Computed values

formula  symmetry  method  ratio of bulk to shear moduli (K/G)  longitudinal speed of sound [km/s]  transverse sound velocity [km/s]  average sound velocity [km/s]  TD [K]  minimum lattice thermal conductivity κ_min [W/m-K]
Ti5Se8  C2/m  r²SCAN  1.40  4.69  2.84  3.14  339  0.76